Relaxed structures from a DFT study of these cases:
- a Se vacancy with added 2 H near the interface of amorphous Al2O3 on monolayer WSe2
- a Se vacancy near the interface of amorphous Al2O3 on monolayer WSe2

They can include metastable forms and reference structures, such as a clean host or a free molecule. Learned potentials proposed many of the starting structures, and made any amorphous part.

A periodic cell (Al64H10O100Se31W16, charge +2), relaxed in r2SCAN+rVV10:
221
Lattice="13.1978 0 0 0 11.4296 0 0 0 19.3007" pbc="T T T"
Se 11.361 1.084 1.402
Se 1.472 1.083 1.521
Se 4.781 1.1 1.53
Se 8.106 1.096 1.516
Se 3.132 3.952 1.54
Se 6.446 3.956 1.544
Se 4.794 6.797 1.533
Se 8.114 6.794 1.535
Se 11.391 6.804 1.543
Se 3.133 9.668 1.526
Se 6.435 9.669 1.51
Se 9.733 9.697 1.497
Se 13.05 9.704 1.494
Se 9.765 3.959 1.583
Se 13 3.969 1.583
Se 1.479 6.81 1.554
W 9.837 0.212 3.127
W 12.929 0.204 3.127
W 3.127 0.14 3.196
W 6.442 0.145 3.182
W 11.378 2.86 3.169
W 1.472 2.986 3.202
W 4.786 3 3.207
W 8.11 2.995 3.205
W 3.144 5.851 3.211
W 6.455 5.861 3.209
W 9.761 5.863 3.235
W 13.016 5.868 3.232
W 1.48 8.74 3.195
W 4.789 8.712 3.185
W 8.088 8.719 3.171
W 11.404 8.737 3.156
Se 1.395 1.083 4.834
Se 8.165 1.084 4.827
Se 6.444 9.681 4.828
Se 9.787 9.736 4.762
Se 12.981 9.76 4.822
Se 4.787 1.091 4.864
Se 3.122 3.938 4.878
Se 9.789 3.87 4.874
Se 12.987 3.872 4.862
Se 6.448 3.951 4.87
Se 1.485 6.822 4.857
Se 4.801 6.811 4.865
Se 8.1 6.831 4.877
Se 11.393 6.857 4.886
Se 3.14 9.668 4.861
H 9.306 9.775 6.807
H 0.99 7.462 7.001
H 1.583 10.964 6.982
H 8.702 1.235 7.05
H 9.273 6.101 7.426
O 12.314 0.752 7.669
O 9.087 10.024 7.731
O 1.261 10.493 7.76
H 6.816 7.994 7.907
O 6.484 8.934 7.855
O 9.061 1.393 7.954
O 1.394 2.477 7.951
O 9.165 5.337 8.001
O 0.867 7.616 7.96
O 3.792 7.354 8.095
O 6.541 6.155 8.238
O 6.451 0.232 8.279
O 6.844 3.361 8.32
O 11.742 5.884 8.345
O 11.72 9.067 8.281
Al 10.774 1.285 8.365
O 4.153 1.841 8.412
Al 12.74 10.577 8.431
Al 13.024 2.259 8.499
O 11.385 2.993 8.486
Al 4.792 8.782 8.523
Al 7.477 10.323 8.456
O 4.096 4.623 8.598
O 3.917 10.273 8.58
Al 12.399 7.407 8.687
Al 5.152 3.241 8.783
Al 10.619 4.673 8.944
Al 7.63 4.962 8.86
Al 4.866 0.311 8.982
Al 4.985 6.224 8.96
Al 2.276 7.302 8.989
Al 2.517 2.006 9.133
Al 8.004 2.305 9.118
Al 10.208 9.66 9.106
Al 2.141 10.276 9.353
O 11.014 11.272 9.517
O 9.126 3.582 9.619
O 1.911 5.83 9.83
O 5.393 7.937 9.9
O 0.385 10.065 9.92
O 2.468 0.452 10.029
O 9.72 8.228 9.953
O 8.262 10.318 10.072
O 13.019 1.747 10.239
Al 3.213 4.659 10.217
O 2.532 8.633 10.169
O 2.312 3.145 10.509
O 12.85 7.386 10.459
O 7.545 1.538 10.576
O 5.227 3.194 10.558
O 4.912 0.487 10.724
O 7.377 4.968 10.676
O 10.425 5.434 10.697
O 4.611 5.743 10.704
Al 0.654 5.971 11.149
Al 11.81 0.747 11.209
Al 8.43 8.838 11.207
Al 8.997 4.388 11.329
O 13.03 4.38 11.273
Al 10.636 7.226 11.311
Al 12.947 9.257 11.392
Al 8.382 0.181 11.479
Al 5.942 1.716 11.563
Al 0.746 2.741 11.577
Al 5.782 4.614 11.634
Al 5.525 7.606 11.568
Al 3.328 0.52 11.672
O 10.06 0.861 11.678
O 11.27 8.877 11.868
O 8.979 7.353 12.026
Al 2.752 8.565 11.977
O 6.747 8.826 11.992
O 10.23 3.395 12.197
Al 11.518 4.628 12.22
O 12.576 10.874 12.172
O 1.804 6.141 12.432
O 3.366 10.259 12.386
O 1.696 0.991 12.546
O 1.068 8.775 12.525
O 8.868 10.029 12.51
O 6.876 0.339 12.562
O 6.234 6.289 12.639
O 12.377 1.826 12.671
O 6.452 3.191 12.689
O 11.558 6.401 12.676
O 4.15 7.719 12.663
O 4.153 1.787 12.793
O 1.609 3.424 13.102
O 4.34 4.674 13.061
O 8.536 5.028 13.132
Al 7.907 6.669 13.162
Al 10.547 9.88 13.212
Al 10.375 1.847 13.264
Al 0.157 0.461 13.496
Al 7.1 9.57 13.634
Al 2.414 5.069 13.713
O 8.551 2.104 13.789
Al 4.808 6.372 13.833
Al 2.587 1.899 13.904
O 12.025 4.216 13.863
Al 5.051 3.129 13.952
Al 7.842 3.706 14.042
Al 3.73 10.277 14.121
O 10.639 11.423 14.08
Al 7.322 0.917 14.161
Al 11.608 6.977 14.333
Al 0.958 8.892 14.281
Al 0.296 3.496 14.417
O 7.668 7.951 14.353
O 10.73 8.572 14.461
O 5.377 9.863 14.592
O 0.283 10.475 14.704
O 3.357 6.13 14.833
O 2.658 9.014 14.838
O 7.729 10.773 14.798
O 3.144 0.37 14.852
O 0.768 1.797 14.863
O 6.361 4.235 14.9
O 5.958 1.718 14.955
O 10.793 2.237 15.009
O 3.497 3.106 14.974
O 0.004 7.572 14.976
O 1.214 4.869 15.063
Al 11.017 3.973 15.347
O 10.863 5.845 15.489
O 5.632 6.879 15.475
Al 10.461 0.573 15.778
O 9.114 4.075 15.809
Al 7.343 7.552 16.105
O 12.617 3.543 16.25
Al 10.36 8.856 16.208
O 8.745 1.114 16.388
Al 4.178 6.348 16.361
Al 5.57 10.065 16.392
Al 3.034 0.431 16.629
O 12.072 0.461 16.573
Al 6.405 4.613 16.608
O 9.184 7.627 16.562
O 9.735 10.406 16.579
Al 0.012 10.504 16.554
Al 8.037 10.824 16.556
Al 5.885 1.674 16.729
Al 0.138 1.783 16.66
Al 3.425 3.392 16.733
Al 0.696 4.755 16.74
Al 9.417 5.86 16.67
Al 2.826 8.875 16.66
Al 13.195 7.74 16.81
O 6.977 9.135 16.823
O 7.554 5.893 16.907
O 11.958 8.996 16.936
O 3.879 10.293 16.941
Al 8.75 2.733 16.985
O 4.634 4.717 17.018
O 1.15 9.104 17.024
O 6.397 0.06 17.097
O 1.337 0.412 17.067
O 4.135 1.781 17.177
O 6.952 3.016 17.288
O 1.822 3.536 17.354
O 3.509 7.51 17.378
O 0.156 6.194 17.507
O 10.092 2.797 18.096
O 10.271 5.392 18.133
H 11.183 5.713 18.167
H 11.727 2.322 18.334
H 10.262 3.757 18.292
O 12.716 2.137 18.396
H 13.123 2.882 18.871

A periodic cell (Al64H10O100Se31W16, charge +1, net moment 1 μB), relaxed in r2SCAN+rVV10:
221
Lattice="13.1978 0 0 0 11.4296 0 0 0 19.3007" pbc="T T T"
Se 8.98 0.511 1.534
Se 12.302 0.464 1.472
Se 2.39 0.499 1.55
Se 5.673 0.506 1.572
Se 4.014 3.361 1.587
Se 7.332 3.373 1.578
Se 2.351 6.199 1.595
Se 5.671 6.206 1.577
Se 8.997 6.209 1.606
Se 12.267 6.207 1.616
Se 0.737 9.065 1.566
Se 4.017 9.068 1.575
Se 7.332 9.072 1.558
Se 10.639 9.109 1.558
Se 0.683 3.341 1.66
Se 10.679 3.358 1.66
W 5.68 2.412 3.245
W 8.979 2.402 3.236
W 2.381 8.112 3.249
W 5.674 8.119 3.229
W 8.992 8.144 3.219
W 12.275 8.139 3.236
W 0.708 11.028 3.172
W 4.024 10.976 3.24
W 7.339 10.988 3.221
W 10.674 11.099 3.174
W 12.241 2.221 3.267
W 2.372 2.383 3.254
W 0.709 5.264 3.29
W 4.015 5.264 3.256
W 7.327 5.271 3.256
W 10.644 5.264 3.301
Se 2.325 0.496 4.902
Se 5.684 0.502 4.9
Se 9.03 0.522 4.884
Se 0.677 3.265 4.918
Se 10.643 3.265 4.946
Se 4.022 3.354 4.916
Se 7.335 3.36 4.91
Se 2.37 6.211 4.94
Se 5.669 6.222 4.909
Se 12.276 6.248 4.949
Se 8.977 6.256 4.903
Se 0.7 9.141 4.87
Se 4.034 9.076 4.908
Se 7.339 9.072 4.862
Se 10.658 9.194 4.856
H 12.031 0.782 6.421
H 9.318 9.955 6.775
H 1.344 11.089 6.934
H 0.768 8.069 7.019
O 11.736 0.542 7.314
H 8.949 6.289 7.353
H 6.847 8.884 7.534
O 8.978 10.063 7.676
O 6.334 9.66 7.814
O 1.008 10.747 7.778
O 0.693 7.736 7.935
O 8.911 5.568 7.989
O 3.654 7.634 8.058
O 8.802 1.211 8.241
O 6.314 6.212 8.165
O 0.85 2.956 8.26
O 6.532 3.503 8.285
O 11.534 9.116 8.343
Al 7.582 11.053 8.33
Al 10.532 1.429 8.358
O 3.78 2.072 8.396
O 6.296 0.802 8.455
O 11.618 5.872 8.461
Al 4.727 9.069 8.46
Al 12.493 10.666 8.463
O 3.824 4.862 8.593
O 3.748 10.519 8.586
O 11.094 3.126 8.658
Al 4.847 3.458 8.722
Al 12.232 7.465 8.678
Al 7.383 5.042 8.832
Al 10.254 4.827 8.923
Al 4.804 6.442 8.884
Al 2.139 7.49 8.946
Al 4.628 0.598 8.973
Al 7.637 2.312 9.011
Al 2.135 2.233 9.133
Al 10.007 9.776 9.117
Al 12.735 3.33 9.296
Al 1.949 10.479 9.336
O 8.757 3.754 9.503
O 11.012 11.403 9.501
O 1.753 6.022 9.82
O 5.341 8.135 9.782
O 9.444 8.353 9.93
O 0.215 10.194 9.928
O 2.204 0.661 10.039
O 8.167 10.572 10.014
O 2.381 8.837 10.134
Al 3.055 4.823 10.264
O 12.813 1.904 10.387
O 12.693 7.521 10.434
O 4.899 3.439 10.532
O 2.093 3.309 10.602
O 4.667 0.738 10.719
O 7.358 1.827 10.674
O 7.11 5.126 10.673
O 10.112 5.555 10.677
O 4.428 6.014 10.675
O 12.731 4.457 10.944
Al 0.443 6.091 11.063
Al 8.142 9.012 11.128
Al 11.608 0.828 11.216
Al 8.692 4.453 11.272
Al 10.318 7.361 11.283
Al 12.742 9.348 11.362
Al 8.167 0.372 11.454
Al 5.745 1.919 11.543
Al 5.282 7.723 11.459
Al 5.551 4.805 11.613
Al 3.11 0.738 11.664
O 9.868 0.957 11.661
Al 0.646 2.67 11.722
O 11.037 8.998 11.803
Al 2.564 8.834 11.923
O 6.476 8.989 11.939
O 8.697 7.529 12.006
O 9.985 3.496 12.118
Al 11.247 4.75 12.116
O 12.364 10.959 12.194
O 1.455 6.132 12.433
O 3.147 10.486 12.391
O 6.627 0.472 12.534
O 0.883 8.893 12.504
O 8.612 10.168 12.475
O 1.434 1.136 12.572
O 5.976 6.449 12.632
O 11.318 6.518 12.595
O 3.898 7.893 12.581
O 6.173 3.359 12.671
O 12.12 1.907 12.75
O 3.858 1.962 12.834
O 4.059 4.846 13.027
O 1.341 3.538 13.148
O 8.291 5.157 13.103
Al 7.652 6.804 13.134
Al 10.151 1.965 13.229
Al 10.304 10.011 13.154
Al 13.068 0.556 13.559
Al 6.872 9.726 13.574
O 8.299 2.244 13.738
Al 2.158 5.18 13.728
O 11.799 4.341 13.763
Al 4.531 6.564 13.784
Al 4.789 3.295 13.931
Al 2.335 2.028 13.975
O 10.41 0.106 14.065
Al 7.068 1.059 14.13
Al 7.613 3.856 14.056
Al 3.493 10.45 14.133
Al 11.374 7.102 14.261
O 7.41 8.099 14.317
Al 0.744 9.006 14.263
Al 0.027 3.619 14.441
O 10.496 8.697 14.401
O 5.131 10.019 14.586
O 0.059 10.583 14.717
O 3.083 6.312 14.79
O 2.436 9.165 14.829
O 7.487 10.916 14.765
O 2.889 0.514 14.899
O 0.536 1.924 14.903
O 5.705 1.864 14.928
O 6.101 4.382 14.877
O 12.961 7.692 14.935
O 10.53 2.377 14.97
O 3.248 3.278 14.983
O 0.97 4.987 15.086
Al 10.753 4.114 15.268
O 10.594 5.967 15.393
O 5.366 7.03 15.444
O 8.836 4.2 15.746
Al 10.214 0.711 15.754
Al 7.092 7.698 16.063
Al 10.117 8.994 16.15
O 12.332 3.689 16.2
Al 3.913 6.493 16.322
O 8.497 1.255 16.357
Al 5.325 10.202 16.382
O 11.831 0.608 16.541
O 8.944 7.762 16.503
O 9.49 10.54 16.54
Al 7.791 10.963 16.523
Al 6.133 4.765 16.583
Al 9.17 5.998 16.613
Al 12.958 10.637 16.559
Al 2.776 0.557 16.683
Al 5.622 1.813 16.701
Al 13.097 1.939 16.714
Al 3.154 3.523 16.746
Al 0.417 4.868 16.747
Al 2.582 9.011 16.656
Al 12.947 7.869 16.776
O 6.737 9.275 16.798
O 7.305 6.035 16.858
O 11.712 9.13 16.888
Al 8.468 2.874 16.959
O 4.355 4.864 16.994
O 0.902 9.228 16.998
O 3.636 10.423 16.957
O 6.151 0.203 17.062
O 1.075 0.538 17.114
O 3.88 1.919 17.18
O 6.676 3.164 17.252
O 1.517 3.59 17.323
O 3.251 7.636 17.36
O 13.094 6.327 17.48
O 10.052 5.508 18.044
O 9.755 2.951 18.108
H 10.955 5.84 18.13
H 9.945 3.906 18.308
O 12.352 2.316 18.384
H 11.362 2.499 18.355
H 12.793 2.867 19.056

A periodic cell (Al64H10O100Se31W16, charge +1, net moment 1 μB), relaxed in r2SCAN+rVV10:
221
Lattice="13.1978 0 0 0 11.4296 0 0 0 19.3007" pbc="T T T"
Se 12.431 0.434 1.458
Se 2.517 0.46 1.54
Se 9.117 0.466 1.55
Se 0.862 9.014 1.541
Se 5.807 0.468 1.576
Se 0.804 3.302 1.635
Se 4.139 3.321 1.583
Se 7.451 3.337 1.58
Se 10.782 3.337 1.643
Se 2.479 6.156 1.582
Se 5.799 6.17 1.579
Se 9.117 6.186 1.614
Se 12.384 6.168 1.602
Se 4.149 9.028 1.571
Se 7.463 9.038 1.578
Se 10.754 9.08 1.564
W 0.823 10.957 3.148
W 12.332 2.206 3.24
W 2.487 2.345 3.24
W 5.8 2.374 3.247
W 9.104 2.371 3.234
W 2.501 8.068 3.235
W 5.798 8.079 3.233
W 9.123 8.109 3.241
W 12.397 8.103 3.223
W 4.149 10.936 3.233
W 7.467 10.954 3.236
W 10.834 11.063 3.189
W 0.831 5.224 3.27
W 4.138 5.225 3.25
W 7.452 5.234 3.26
W 10.764 5.229 3.296
Se 2.433 0.45 4.878
Se 5.801 0.466 4.903
Se 9.174 0.485 4.878
Se 0.787 3.227 4.896
Se 10.758 3.237 4.944
Se 4.133 3.314 4.909
Se 7.457 3.319 4.913
Se 2.486 6.169 4.927
Se 5.791 6.181 4.911
Se 9.107 6.211 4.915
Se 12.405 6.209 4.935
Se 4.144 9.035 4.898
Se 7.464 9.039 4.878
Se 0.822 9.097 4.855
Se 10.799 9.155 4.869
H 12.2 0.982 6.419
H 1.386 11.182 6.928
H 0.659 8.249 6.958
H 6.514 9.002 6.98
O 11.865 0.729 7.295
H 8.788 6.418 7.418
H 8.87 0.636 7.651
O 6.122 9.476 7.742
O 8.805 10.498 7.757
O 1.024 10.829 7.758
O 0.576 7.873 7.863
O 8.996 1.584 8.002
O 8.763 5.691 8.047
O 3.52 7.602 8.052
O 6.089 6.105 8.235
O 11.501 9.275 8.197
Al 10.729 1.654 8.339
O 0.839 3.025 8.295
O 6.448 3.478 8.307
O 6.34 0.735 8.427
O 3.78 2.112 8.42
O 11.43 6.088 8.361
Al 12.5 10.783 8.416
Al 4.548 9.015 8.479
Al 7.247 10.67 8.493
Al 12.122 7.618 8.595
O 3.713 10.56 8.594
O 11.15 3.34 8.673
Al 4.766 3.541 8.835
O 3.605 4.85 8.822
Al 7.277 5.034 8.856
Al 10.185 4.959 8.901
Al 1.983 7.571 8.881
Al 9.971 9.897 8.885
Al 4.634 0.636 8.956
Al 7.613 2.31 8.956
Al 4.608 6.404 8.972
Al 2.15 2.34 9.158
Al 1.922 10.562 9.334
O 11.001 0.117 9.435
Al 12.772 3.463 9.371
O 8.713 3.801 9.469
O 1.5 6.148 9.728
O 5.173 8.152 9.837
O 9.507 8.581 9.944
O 0.175 10.227 9.878
O 2.182 0.734 10.065
O 2.326 8.887 10.101
O 7.757 10.517 10.186
O 12.755 1.978 10.401
O 12.498 7.623 10.4
Al 2.725 5.052 10.547
O 7.404 1.81 10.626
O 4.99 3.369 10.59
O 4.683 0.733 10.709
O 2.015 3.349 10.661
O 7.064 5.147 10.7
O 10.078 5.61 10.679
O 4.334 6.022 10.781
O 12.634 4.585 10.894
Al 0.285 6.196 11.068
Al 11.568 0.85 11.204
Al 8.664 4.472 11.243
Al 10.398 7.445 11.246
Al 8.127 9.025 11.17
Al 12.71 9.41 11.352
Al 8.099 0.351 11.484
Al 5.793 1.93 11.507
Al 5.234 7.684 11.497
Al 5.503 4.776 11.642
Al 3.137 0.743 11.667
O 9.83 0.906 11.684
Al 0.672 2.562 11.741
Al 2.57 8.861 11.886
O 11.055 9.037 11.941
O 8.739 7.528 11.968
O 6.464 8.887 12.016
O 9.953 3.481 12.063
Al 11.197 4.758 12.087
O 1.683 5.839 12.128
O 12.437 11.018 12.123
O 3.145 10.485 12.388
O 6.597 0.527 12.545
O 0.87 8.8 12.461
O 8.559 10.15 12.545
O 1.428 1.085 12.598
O 11.434 6.534 12.558
O 3.849 7.89 12.616
O 6.188 3.343 12.706
O 5.951 6.415 12.669
O 12.093 1.906 12.768
O 3.825 1.945 12.863
O 4.058 4.79 13.059
O 8.294 5.158 13.099
Al 7.652 6.808 13.091
Al 10.12 1.966 13.221
O 1.304 3.474 13.156
Al 10.218 9.965 13.242
Al 13.023 0.538 13.566
Al 6.855 9.657 13.629
O 11.732 4.328 13.736
Al 2.196 5.059 13.711
O 8.289 2.237 13.754
Al 4.515 6.543 13.81
Al 4.78 3.244 13.948
Al 2.306 1.982 13.998
Al 7.572 3.85 14.022
O 10.437 0.071 14.085
Al 3.483 10.425 14.136
Al 7.052 1.053 14.152
Al 0.726 8.993 14.236
Al 11.353 7.091 14.255
O 7.427 8.043 14.348
Al 13.159 3.579 14.403
O 10.43 8.645 14.458
O 5.114 9.977 14.601
O 0.029 10.556 14.7
O 3.045 6.265 14.777
O 2.41 9.148 14.819
O 7.452 10.899 14.777
O 2.879 0.481 14.919
O 0.504 1.892 14.906
O 6.083 4.354 14.898
O 12.943 7.687 14.915
O 5.678 1.837 14.955
O 10.509 2.357 14.966
O 3.207 3.268 14.983
O 0.905 4.988 14.997
Al 10.713 4.101 15.264
O 10.566 5.957 15.376
O 5.328 7.014 15.46
Al 10.203 0.695 15.762
O 8.83 4.186 15.772
Al 7.078 7.658 16.091
O 12.304 3.678 16.169
Al 10.088 8.957 16.206
O 8.472 1.235 16.349
Al 3.873 6.456 16.322
Al 5.306 10.172 16.398
Al 7.771 10.943 16.534
O 11.817 0.596 16.55
Al 6.113 4.731 16.601
Al 9.154 5.964 16.625
O 8.921 7.729 16.576
Al 2.557 8.986 16.648
O 9.468 10.519 16.55
Al 12.94 10.624 16.557
Al 2.761 0.524 16.702
Al 5.604 1.786 16.728
Al 13.088 1.932 16.712
Al 3.132 3.495 16.75
Al 0.392 4.864 16.679
Al 12.934 7.861 16.763
O 6.721 9.247 16.802
O 7.28 6.001 16.875
O 11.697 9.114 16.899
Al 8.452 2.851 16.967
O 4.329 4.835 16.999
O 0.883 9.22 16.989
O 3.618 10.387 16.968
O 6.129 0.174 17.082
O 1.059 0.52 17.114
O 3.856 1.896 17.189
O 6.659 3.135 17.274
O 1.479 3.579 17.269
O 3.192 7.595 17.349
O 13.089 6.311 17.441
O 10.063 5.45 18.03
O 9.741 2.902 18.118
H 10.95 5.815 18.145
H 9.943 3.855 18.312
O 12.353 2.319 18.377
H 11.359 2.478 18.361
H 12.792 2.869 19.049

A periodic cell (Al64H10O100Se31W16, charge +2), relaxed in HSE06+D3(BJ):
221
Lattice="13.1978 0 0 0 11.4296 0 0 0 19.3007" pbc="T T T"
Se 7.799 1.128 1.536
Se 11.062 1.131 1.462
Se 4.488 6.832 1.549
Se 6.134 9.708 1.542
Se 9.421 9.738 1.529
Se 12.736 9.744 1.531
Se 1.176 1.112 1.554
Se 4.477 1.134 1.559
Se 2.823 3.985 1.563
Se 6.142 3.986 1.571
Se 9.446 4.007 1.589
Se 12.691 4.018 1.594
Se 7.803 6.841 1.564
Se 1.168 6.853 1.58
Se 11.077 6.864 1.585
Se 2.824 9.708 1.551
W 2.826 0.177 3.216
W 6.144 0.187 3.201
W 9.485 0.224 3.162
W 12.659 0.225 3.161
W 1.156 3.023 3.212
W 4.477 3.034 3.218
W 7.812 3.019 3.218
W 11.067 2.956 3.184
W 2.838 5.889 3.214
W 6.144 5.898 3.216
W 9.444 5.9 3.246
W 12.709 5.909 3.246
W 4.482 8.746 3.192
W 1.17 8.782 3.212
W 7.789 8.765 3.199
W 11.082 8.802 3.194
H 11.066 1.13 4.116
Se 1.116 1.125 4.844
Se 1.186 6.86 4.848
Se 6.126 9.714 4.835
Se 9.452 9.764 4.824
Se 12.692 9.781 4.844
Se 4.488 1.129 4.865
Se 7.835 1.123 4.854
Se 9.464 3.932 4.875
Se 12.69 3.937 4.863
Se 2.814 3.978 4.871
Se 6.144 3.983 4.864
Se 4.492 6.845 4.857
Se 7.783 6.866 4.874
Se 11.077 6.901 4.887
Se 2.843 9.699 4.857
H 1.266 7.422 7.047
H 1.597 11.031 7.079
H 9.332 6.267 7.432
O 12.172 0.553 7.696
O 6.731 8.951 7.843
O 1.334 10.482 7.821
O 1.293 2.204 7.943
H 7.058 8.022 7.916
O 9.44 10.273 7.899
O 9.444 1.611 8.021
O 9.288 5.478 7.969
O 1.161 7.579 8
Al 10.463 0.296 8.132
H 10.714 2.733 8.086
O 6.546 0.189 8.215
O 6.701 6.133 8.216
O 4.014 7.365 8.152
O 6.99 3.349 8.323
O 11.523 3.272 8.287
O 11.945 8.928 8.34
O 4.218 1.83 8.384
O 11.916 5.968 8.358
Al 7.703 10.386 8.442
Al 12.877 2.086 8.46
O 4.265 4.607 8.548
Al 5.045 8.786 8.563
O 4.069 10.228 8.595
Al 12.858 10.499 8.579
Al 5.291 3.204 8.728
Al 12.725 7.368 8.753
Al 10.726 4.859 8.926
Al 7.785 4.951 8.861
Al 4.986 0.303 8.95
Al 8.271 2.336 9.043
Al 5.168 6.194 8.954
Al 2.534 1.936 9.076
Al 2.524 7.254 9.086
Al 10.412 9.381 9.137
Al 2.302 10.226 9.373
O 9.235 3.756 9.564
O 11.196 10.957 9.665
O 2.135 5.75 9.862
O 5.657 7.939 9.931
O 2.58 0.413 10.024
O 9.623 8.131 9.959
O 0.573 10.024 10.014
O 12.97 1.691 10.205
Al 3.424 4.53 10.189
O 2.732 8.615 10.223
O 8.13 10.311 10.152
O 2.358 3.09 10.436
O 7.683 1.601 10.494
O 5.24 3.234 10.525
O 0.011 7.362 10.48
O 5.007 0.537 10.693
O 7.455 4.964 10.687
O 10.515 5.495 10.693
O 4.733 5.755 10.678
Al 0.863 5.891 11.149
Al 11.823 0.666 11.178
Al 8.421 8.882 11.248
Al 9.093 4.425 11.304
O 13.119 4.364 11.265
Al 8.463 0.177 11.433
Al 6.107 1.732 11.45
Al 10.579 7.201 11.369
Al 13.074 9.144 11.395
Al 0.775 2.69 11.538
O 10.116 0.909 11.632
Al 5.868 4.637 11.605
Al 5.615 7.608 11.598
Al 3.425 0.532 11.659
O 11.371 8.774 11.731
Al 2.87 8.595 12.019
O 8.973 7.382 12.08
O 6.78 8.848 12.127
O 10.311 3.43 12.169
Al 11.617 4.64 12.217
O 12.51 10.766 12.241
O 9.059 10.068 12.428
O 3.496 10.278 12.411
O 6.969 0.419 12.486
O 1.727 0.93 12.528
O 1.893 6.103 12.496
O 12.444 1.782 12.628
O 6.494 3.18 12.628
O 1.192 8.791 12.562
O 6.299 6.272 12.659
O 11.572 6.389 12.691
O 4.234 7.701 12.685
O 4.149 1.792 12.799
O 4.402 4.653 13.033
O 1.658 3.373 13.075
O 8.595 5.015 13.129
Al 10.742 9.933 13.088
Al 10.456 1.862 13.226
Al 7.952 6.646 13.211
Al 0.185 0.432 13.486
Al 2.503 5.009 13.727
O 8.618 2.122 13.782
Al 4.87 6.329 13.835
Al 7.061 9.478 13.773
Al 2.607 1.872 13.88
Al 5.064 3.083 13.891
Al 7.807 3.666 13.886
O 12.101 4.199 13.855
O 10.719 0.025 14.038
Al 7.388 0.915 14.094
Al 3.792 10.3 14.149
Al 11.694 6.99 14.321
Al 1.047 8.892 14.301
Al 0.363 3.467 14.397
O 7.733 7.914 14.414
O 10.858 8.609 14.386
O 5.415 9.843 14.666
O 0.356 10.466 14.708
O 0.802 1.77 14.85
O 6.426 4.216 14.848
O 3.44 6.083 14.85
O 7.767 10.774 14.751
O 3.192 0.375 14.867
O 6.02 1.707 14.896
O 3.534 3.108 14.945
O 2.739 9.026 14.859
O 10.866 2.247 14.986
O 0.094 7.566 14.964
O 1.287 4.822 15.051
Al 11.096 3.984 15.342
O 10.989 5.869 15.502
O 5.723 6.824 15.485
Al 10.519 0.573 15.722
O 9.301 4.109 15.925
Al 10.436 8.858 16.126
Al 7.439 7.53 16.155
O 12.695 3.525 16.258
O 8.83 1.117 16.376
Al 4.264 6.338 16.365
Al 6.495 4.623 16.547
Al 5.62 10.066 16.458
O 9.789 10.395 16.504
Al 0.063 10.489 16.535
Al 8.104 10.841 16.506
O 12.111 0.433 16.55
Al 3.078 0.453 16.634
Al 0.144 1.758 16.64
O 9.286 7.618 16.551
Al 5.958 1.686 16.668
Al 3.504 3.404 16.703
Al 0.779 4.742 16.726
Al 9.543 5.847 16.696
Al 2.893 8.886 16.672
Al 0.058 7.728 16.785
O 7.044 9.136 16.827
O 7.653 5.88 16.92
O 12.022 8.989 16.898
Al 8.84 2.738 16.982
O 4.728 4.706 17.002
O 1.211 9.095 17.022
O 3.926 10.317 16.981
O 6.471 0.075 17.073
O 1.377 0.426 17.072
O 4.211 1.79 17.143
O 7.031 3.018 17.228
O 1.933 3.587 17.378
O 3.627 7.537 17.361
O 0.251 6.191 17.485
O 10.103 2.781 18.192
O 10.384 5.41 18.183
H 11.3 5.706 18.189
H 11.698 2.291 18.328
H 10.293 3.738 18.347
O 12.686 2.1 18.397
H 13.082 2.854 18.851
